{"formula": "La8PtPd5", "sg": "#82", "case": "Au on the Pd site (site 1 of 2), site fraction 1/10", "xc": "LDA", "density of electronic states g(E) within roughly 0.4 eV on either side of the Fermi level [states/eV per atom]": 1.048}
{"formula": "γ-H4NBr", "sg": "P4/nmm", "case": "sheet, 1 layer", "xc": "r²SCAN+D3(BJ)", "cleaving energy [J/m²]": 0.36}
{"formula": "CeOsSi3", "sg": "#107", "case": "(100) surface plane, film 6.2 angstroms in thickness", "xc": "HSE", "remark": "doubtful: it includes the strain energy of another functional's geometry", "E_surf [J/m²]": 1.69}
{"formula": "YTi2Co2", "sg": "#139", "case": "Cu on the Co site, site fraction 1/10", "xc": "HSE", "density of electronic states g(E) within roughly 0.4 eV on either side of the Fermi level [states/eV per atom]": 0.596}
{"formula": "TiNbO4", "sg": "#51", "case": "neutral O-site vacancy (next to 3 Ti), relative to the pure elements, supercell of 24 atoms", "xc": "HSE", "remark": "doubtful: it includes the strain energy of another functional's geometry", "formation energy [eV]": 5.44}
{"formula": "Pt6Pd2Cu", "sg": "#187", "case": "Ir on the Pt site (next to 3 Pd and 9 Pt), x_Ir = 4.17%", "xc": "optB88-vdW", "remark": "doubtful", "density of electronic states g(E) within roughly 0.4 eV on either side of the Fermi level [states/eV per atom]": 1.350}
{"formula": "ordered Cd0.5Zn0.5S", "sg": "#26", "case": "(010) surface plane, film 6.9 angstroms in thickness", "xc": "BEEF-vdW", "electron affinity χ [eV]": 4.13}
{"formula": "SnSTe", "sg": "R3m", "case": "neutral Sn-on-Te antisite (3-fold site), 24-atom cell", "xc": "r²SCAN+SOC", "density of electronic states g(E) within roughly 0.4 eV on either side of the Fermi level [states/eV per atom]": 0.335}
{"formula": "BaSrSnBiO6", "sg": "#216", "xc": "TPSS", "enthalpy of formation [eV atom⁻¹]": -2.03}
{"formula": "Ba2MgBi2", "sg": "#36", "case": "(100) surface plane, film 9.9 angstroms in thickness", "xc": "r²SCAN+D4+SOC", "remark": "doubtful: it includes the strain energy of another functional's geometry", "E_surf [J/m²]": 0.69}
{"formula": "Cd2Hg2Zn3Te7", "sg": "#8", "case": "As on the Te site (site 2 of 7), site fraction 1/21", "xc": "SevenNet-0 (machine-learned potential)", "energy of substitution [eV]": 0.80}
{"formula": "Mn4VFeAl2", "sg": "#123", "xc": "r²SCAN", "remark": "doubtful: the cell and its end members may not have kept one structure", "mixing energy relative to Mn2FeAl and Mn2VAl in the Fm-3m structure [meV/atom]": -12.19}
{"formula": "SrNiGe3", "sg": "#107", "case": "neutral Ge-site vacancy (6-fold site), relative to the pure elements, supercell of 25 atoms", "xc": "r²SCAN", "formation energy [eV]": 1.28}
{"formula": "BeHg3Te4", "sg": "#215", "xc": "GGA-PBEsol", "longitudinal sound speed in the polycrystalline material [km/s]": 3.028, "polycrystalline shear wave velocity [km/s]": 1.528, "elastic Debye temperature θ_D [K]": 162.5}
{"formula": "LT-TiPtGe", "case": "Na on the Ge site, site fraction 1/8", "xc": "PBEsol+SOC", "maximum local spin moment [μB]": 0.227, "maximum absolute local orbital moment [μB]": 0.020}
{"formula": "FrYO2", "sg": "#194", "xc": "GGA-PBEsol", "incompressibility [GPa]": 87}